Crystal & Space group & Functional & Energy separation ΔE to the next valence band [eV] \\
\hline
AsAuO₄Pb & P2/c, No. 13 & r2SCAN & 1.59 \\
calcium chromium oxide CaCrO₄ & Cmcm, No. 63 & r2SCAN & 0.00 \\
At₄Na₃Tl & Cmmm, No. 65 & r2SCAN+rVV10 & 0.53 \\
C₆H₇ClINO₄ & P1̄, No. 2 & r2SCAN+rVV10 & 0.01 \\
Ba₂HgO₆Te & C2/m, No. 12 & r2SCAN & 0.27 \\
ordered LaI₀.₅Cl₂.₅ & Pm, No. 6 & r2SCAN+rVV10 & 0.00 \\
AsKO₈V₂ & C2/m, No. 12 & r2SCAN & 0.31 \\
K3In(IO3)6 & P-1 & r2SCAN & 0.02 \\